| crystal | space group | case | method | result | measured |
|---|---|---|---|---|---|
| LiPtInPb | F-43m | - | r2SCAN+rVV10 | calculated density 11.46 g/cc; energy relative to the most stable decomposition products 124 meV/atom; cohesion energy 3.73 eV atom⁻¹; total DOS at the Fermi energy 0.28 per eV per atom | - |
| La2Zr4C5 | R-3m | - | DFT (r2SCAN) | calculated density 6.42 g/cc; energy relative to the most stable decomposition products 65 meV/atom; cohesion energy 6.97 eV atom⁻¹; total DOS at the Fermi energy 0.21 per eV per atom | - |
| CsNO2 | Imm2 | - | r2SCAN+rVV10 | calculated density 3.03 g/cc; energy relative to the most stable decomposition products 48 meV/atom; cohesion energy 3.82 eV atom⁻¹ | CsNO2 (cubic, Pm-3m): density 3.5 g/cm³ |
| CaNd2Pd2 | R-3 | - | DFT (r2SCAN) | calculated density 6.85 g/cc; energy relative to the most stable decomposition products 14 meV/atom; total DOS at the Fermi energy 0.76 per eV per atom | - |
| glaserite-type K3ScV2O8 | - | - | DFT (r2SCAN) | calculated density 3.06 g/cc; energy relative to the most stable decomposition products -36 meV/atom; cohesion energy 5.55 eV atom⁻¹ | - |
| CaNdNi2 | R3m | - | DFT (r2SCAN) | calculated density 5.05 g/cc; energy relative to the most stable decomposition products 14 meV/atom; total DOS at the Fermi energy 0.64 per eV per atom | - |
| FeAl6 | Cmcm | - | DFT (r2SCAN) | calculated density 3.52 g/cc; energy relative to the most stable decomposition products 1 meV/atom; cohesion energy 3.87 eV atom⁻¹; total DOS at the Fermi energy 0.33 per eV per atom | density 3.45 g/cm³ (orthorhombic) |
| Sc2Co2Ga10H | Fmm2 | no spin | DFT (r2SCAN) | calculated density 6.70 g/cc; cohesion energy 3.55 eV atom⁻¹; total DOS at the Fermi energy 0.274 per eV per atom | - |
| Be4P6N12S | P1 | - | DFT (r2SCAN) | calculated density 2.84 g/cc; energy relative to the most stable decomposition products 99 meV/atom; cohesion energy 4.96 eV atom⁻¹ | - |
| BaLa2O4 | Fd-3m | - | DFT (r2SCAN) | calculated density 5.51 g/cc; energy relative to the most stable decomposition products 22 meV/atom; cohesion energy 6.45 eV atom⁻¹ | - |
| hafnon (HfSiO4) | - | - | DFT (r2SCAN) | calculated density 6.95 g/cc; energy relative to the most stable decomposition products -40 meV/atom; cohesion energy 7.18 eV atom⁻¹ | density 6.97 g/cm³ (hafnon, calculated from X-ray cell, synthetic) |
| CeRe2 | Fd-3m | - | DFT (PBE) | calculated density 14.81 g/cc; energy relative to the most stable decomposition products 44 meV/atom; cohesion energy 6.71 eV atom⁻¹; total DOS at the Fermi energy 2.25 per eV per atom | - |